Computed values

Task: estimate the r2SCAN meta-GGA result for Sr2Sb2O2S3 (C2/m).
Answer: volume 22.0 Å^3/atom